Calculated properties

At the r²SCAN level, barium metavanadate (C222) shows an electronic permittivity by r2SCAN of 3.60.
At the r²SCAN level, TlAgS (Pnma) shows an electronic permittivity by r2SCAN of 11.88.
At the r²SCAN level, Bi₁₇In₆AlO₃₆ (P1) shows an electronic permittivity by r2SCAN of 5.12.
At the r²SCAN level, zinc-blende cadmium selenide shows an electronic permittivity by r2SCAN of 6.49. When CdSe (wurtzite, P63mc) is measured, the electronic permittivity is 6.1 (directional average).
According to r²SCAN, SnSiO3 (P2/c) has an electronic permittivity by r2SCAN of 3.68.
At the r²SCAN level, orthorhombic zinc germanium nitride (Pna2₁) shows an electronic permittivity by r2SCAN of 5.50.
At the r²SCAN level, ordered MoTe₁.₅Se₀.₅ (P3m1) shows an electronic permittivity by r2SCAN of 15.11.
According to r²SCAN, SrLa₂Sc₂O₇ (I4/mmm) has an electronic permittivity by r2SCAN of 4.36.
According to r²SCAN, Ba₂Sc₂O₅ (Ima2) has an electronic permittivity by r2SCAN of 3.98.
At the r²SCAN level, zinc hexafluorotitanate (R-3) shows an electronic permittivity by r2SCAN of 2.54.
At the r²SCAN level, yttrium molybdate (C2/c) shows an electronic permittivity by r2SCAN of 4.08.
According to r²SCAN, Bi₂GeTe₄ (R-3m) has an electronic permittivity by r2SCAN of 29.22.